Calculated properties

| compound | system | method | remark | result |
|---|---|---|---|---|
| amorphous InGaZnO$_{4}$ | O atom (neighbours Ga at 1.84 Å (which has 3 O), Ga at 1.86 Å (4 O), In at 2.18 Å (6 O); 2.9 Å from the defect) at an O vacancy (charge +1; the missing O was bonded to 1 In, 1 Ga and 2 Zn; nearest metals Ga at 1.9 Å, Zn at 2.3 Å, In at 2.4 Å, Zn at 2.4 Å and In at 3.6 Å) | HSE06 on r2SCAN geometries | a learned potential made the glass; it may ionize in a larger cell; this form is never the stable one in HSE06 | net s spin on the atom (in its PAW sphere) 0.006 electrons; net p spin on the atom (in its PAW sphere) 0.051 electrons |
| a-InGaO (In:Ga = 1:2) | In atom (neighbours O at 2.07, 2.10, 2.16, 2.21, 2.41 and 2.47 Å; nearest metal Ga at 2.88 Å; 4.02 Å from the defect) at an O vacancy (charge +1; the missing O was bonded to 1 In and 2 Ga; nearest metals Ga at 1.7 Å, In at 2.1 Å, Ga at 2.5 Å, In at 3.1 Å and Ga at 3.6 Å) | LAK on r2SCAN geometries | a learned potential made the glass; this form is never the stable one in HSE06 | net s spin on the atom (in its PAW sphere) 0.004 electrons; net p spin on the atom (in its PAW sphere) 0.001 electrons; net d spin on the atom (in its PAW sphere) 0.001 electrons |
| amorphous 4:2:3 indium-gallium-zinc oxide | In atom (neighbours O at 2.07, 2.09, 2.13, 2.20 and 2.29 Å; H at 2.38 Å; nearest metal In at 2.92 Å; 2.38 Å from the defect) at interstitial H (charge 0; as H on metal; nearest metals Zn at 1.7 Å, In at 2.4 Å, Zn at 3.0 Å, In at 3.2 Å and Zn at 3.2 Å) | r2SCAN meta-GGA | a learned potential made the glass; the structure isn't a minimum in HSE06; this form is never the stable one in HSE06 | net s spin on the atom (in its PAW sphere) -0.004 electrons; net p spin on the atom (in its PAW sphere) 0.001 electrons; net d spin on the atom (in its PAW sphere) 0.007 electrons |
| amorphous In-Ga oxide (In:Ga = 1:5) | In atom (neighbours O at 2.13, 2.16, 2.20, 2.25 and 2.39 Å; nearest metal Ga at 3.00 Å; 2.0 Å from the defect) with the most spin in its sphere at an O vacancy (charge +1; the missing O was bonded to 1 In and 2 Ga; nearest metals In at 2.0 Å, Ga at 2.0 Å, Ga at 3.1 Å, Ga at 3.1 Å and Ga at 3.5 Å) | LAK on r2SCAN geometries | a learned potential made the glass; this form is never the stable one in HSE06 | net s spin on the atom (in its PAW sphere) 0.102 electrons; net p spin on the atom (in its PAW sphere) 0.057 electrons; net d spin on the atom (in its PAW sphere) 0.006 electrons |
| amorphous Ga$_{2}$O$_{3}$ | O atom (neighbours Ga at 1.81 Å (which has 4 O), Ga at 1.96 Å (5 O), Ga at 2.01 Å (4 O); 2.83 Å from the defect) at an O vacancy holding two H (charge +1; as one H on metal and a hydroxyl; the missing O was bonded to 3 Ga; nearest metals Ga at 1.9 Å, Ga at 1.9 Å, Ga at 2.5 Å, Ga at 3.3 Å and Ga at 3.5 Å) | r2SCAN meta-GGA | a learned potential made the glass; this form is never the stable one in HSE06 | net s spin on the atom (in its PAW sphere) 0.011 electrons; net p spin on the atom (in its PAW sphere) 0.068 electrons |
| amorphous 3:1:2 indium-gallium-zinc oxide | In atom (neighbours O at 2.11, 2.12, 2.13, 2.19, 2.24 and 2.31 Å; nearest metal Ga at 3.01 Å; 2.66 Å from the defect) at interstitial H (charge 0; as H on metal; nearest metals Zn at 1.7 Å, In at 2.6 Å, In at 2.7 Å, Zn at 3.0 Å and Ga at 3.0 Å) | r2SCAN meta-GGA | a learned potential made the glass; the structure isn't a minimum in HSE06; this form is never the stable one in HSE06 | net s spin on the atom (in its PAW sphere) -0.002 electrons; net p spin on the atom (in its PAW sphere) -0.003 electrons; net d spin on the atom (in its PAW sphere) 0.000 electrons |
| a-GaZnO (Ga:Zn = 1:1) | Ga atom (neighbours O at 1.89, 1.95, 1.95, 1.95 and 2.01 Å; nearest metal Ga at 3.10 Å; 2.7 Å from the defect) at interstitial H (charge 0; as H on metal; nearest metals Zn at 1.8 Å, Ga at 2.6 Å, Ga at 2.7 Å, Ga at 2.8 Å and Ga at 2.9 Å) | HSE06 on r2SCAN geometries | a learned potential made the glass; this form is never the stable one in HSE06 | net s spin on the atom (in its PAW sphere) -0.001 electrons; net p spin on the atom (in its PAW sphere) -0.001 electrons; net d spin on the atom (in its PAW sphere) 0.000 electrons |
| amorphous 10:1:1 indium-gallium-zinc oxide | O atom (neighbours Ga at 1.86 Å (which has 3 O), Zn at 2.08 Å (4 O), In at 2.20 Å (5 O), In at 2.39 Å (6 O); 2.21 Å from the defect) at an O vacancy (charge +1; the missing O was bonded to 2 Ga and 1 Zn; nearest metals Ga at 1.8 Å, Ga at 1.9 Å, Zn at 2.1 Å, Ga at 3.2 Å and In at 3.5 Å) | HSE06 on r2SCAN geometries | a learned potential made the glass; it may ionize in a larger cell; this form is never the stable one in HSE06 | net s spin on the atom (in its PAW sphere) 0.008 electrons; net p spin on the atom (in its PAW sphere) 0.039 electrons |
| a-GaZnO (Ga:Zn = 2:1) | O atom (neighbours Ga at 1.91 Å (which has 3 O), Ga at 1.98 Å (4 O), Zn at 2.09 Å (4 O), Zn at 2.28 Å (4 O); 3.56 Å from the defect) at an O vacancy holding one H (charge 0; as H on metal; the missing O was bonded to 2 Ga and 1 Zn; nearest metals Ga at 1.7 Å, Ga at 2.1 Å, Zn at 2.2 Å, Ga at 3.1 Å and Ga at 3.3 Å) | HSE06 on r2SCAN geometries | a learned potential made the glass; it may ionize in a larger cell; this form is never the stable one in HSE06 | net s spin on the atom (in its PAW sphere) 0.014 electrons; net p spin on the atom (in its PAW sphere) 0.068 electrons |
| amorphous 3:2:1 indium-gallium-zinc oxide | In atom (neighbours O at 2.08, 2.16, 2.20, 2.25, 2.26 and 2.30 Å; nearest metal In at 3.09 Å; 4.39 Å from the defect) at an O vacancy holding two H (charge +1; as H2; the missing O was bonded to 2 In, 1 Ga and 1 Zn; nearest metals Ga at 2.0 Å, Zn at 2.6 Å, In at 2.8 Å, In at 3.1 Å and In at 3.6 Å) | r2SCAN meta-GGA | a learned potential made the glass; it may ionize in a larger cell; this form is never the stable one in HSE06 | net s spin on the atom (in its PAW sphere) 0.002 electrons; net p spin on the atom (in its PAW sphere) 0.001 electrons; net d spin on the atom (in its PAW sphere) 0.001 electrons |
| a-GaZnO (Ga:Zn = 5:1) | Ga atom (neighbours O at 1.86, 1.88, 1.89 and 1.90 Å; nearest metal Ga at 2.95 Å; 4.06 Å from the defect) at an O vacancy (charge +1; the missing O was bonded to 3 Ga; nearest metals Ga at 1.9 Å, Ga at 2.1 Å, Ga at 2.2 Å, Zn at 2.9 Å and Ga at 3.0 Å) | HSE06 on r2SCAN geometries | a learned potential made the glass; it may ionize in a larger cell; this form is never the stable one in HSE06 | net s spin on the atom (in its PAW sphere) 0.007 electrons; net p spin on the atom (in its PAW sphere) 0.004 electrons; net d spin on the atom (in its PAW sphere) 0.001 electrons |
| amorphous 2:1:2 indium-gallium-zinc oxide | In atom (neighbours O at 2.00, 2.05, 2.08 and 2.10 Å; nearest metal Ga at 3.39 Å; 3.41 Å from the defect) at interstitial H (charge 0; as H on metal; nearest metals Zn at 1.7 Å, Ga at 3.0 Å, Zn at 3.4 Å, In at 3.4 Å and In at 3.5 Å) | LAK on r2SCAN geometries | a learned potential made the glass; the structure isn't a minimum in HSE06; this form is never the stable one in HSE06 | net s spin on the atom (in its PAW sphere) -0.001 electrons; net p spin on the atom (in its PAW sphere) -0.001 electrons; net d spin on the atom (in its PAW sphere) 0.000 electrons |
| amorphous 3:1:1 indium-gallium-zinc oxide | In atom (neighbours O at 2.09, 2.11, 2.15 and 2.21 Å; nearest metal In at 3.15 Å; 2.01 Å from the defect) with the most spin in its sphere at an O vacancy holding one H (charge 0; as H on metal; the missing O was bonded to 2 In, 1 Ga and 1 Zn; nearest metals In at 2.0 Å, In at 2.1 Å, In at 2.5 Å, Zn at 2.6 Å and Ga at 3.2 Å) | HSE06 on r2SCAN geometries | a learned potential made the glass; this form is never the stable one in HSE06 | net s spin on the atom (in its PAW sphere) 0.090 electrons; net p spin on the atom (in its PAW sphere) 0.063 electrons; net d spin on the atom (in its PAW sphere) 0.010 electrons |
| amorphous 5:1:6 indium-gallium-zinc oxide | O atom (neighbours Zn at 1.96 Å (which has 4 O), In at 2.11 Å (6 O), Zn at 2.13 Å (5 O), In at 2.14 Å (4 O); 3.0 Å from the defect) at an O vacancy (charge +1; the missing O was bonded to 3 In and 1 Zn; nearest metals Zn at 1.8 Å, In at 2.3 Å, In at 2.5 Å, In at 2.8 Å and In at 2.9 Å) | HSE06 on r2SCAN geometries | a learned potential made the glass; it may ionize in a larger cell; this form is never the stable one in HSE06 | net s spin on the atom (in its PAW sphere) 0.008 electrons; net p spin on the atom (in its PAW sphere) 0.072 electrons |
| amorphous In-Ga-Zn oxide (In:Ga:Zn = 1:2:1) | Ga atom (neighbours O at 1.81, 1.83 and 1.87 Å; nearest metal Ga at 3.12 Å; 1.88 Å from the defect) with the most spin in its sphere at an O vacancy (charge +1; the missing O was bonded to 2 Ga and 1 Zn; nearest metals Ga at 1.9 Å, Zn at 1.9 Å, Ga at 1.9 Å, Ga at 3.1 Å and Ga at 3.3 Å) | r2SCAN meta-GGA | a learned potential made the glass; the structure isn't a minimum in HSE06; this form is never the stable one in HSE06 | net s spin on the atom (in its PAW sphere) 0.047 electrons; net p spin on the atom (in its PAW sphere) 0.069 electrons; net d spin on the atom (in its PAW sphere) 0.006 electrons |
| amorphous 1:3:6 indium-gallium-zinc oxide | O atom (neighbours Zn at 1.90 Å (which has 4 O), Zn at 2.01 Å (4 O), Zn at 2.06 Å (5 O), In at 2.14 Å (5 O); 5.07 Å from the defect) at interstitial H (charge 0; as H on metal; nearest metals Zn at 1.7 Å, Zn at 1.7 Å, Zn at 2.8 Å, Zn at 3.0 Å and Zn at 3.1 Å) | HSE06 on r2SCAN geometries | a learned potential made the glass; the structure isn't a minimum in HSE06; this form is never the stable one in HSE06 | net s spin on the atom (in its PAW sphere) 0.002 electrons; net p spin on the atom (in its PAW sphere) 0.081 electrons |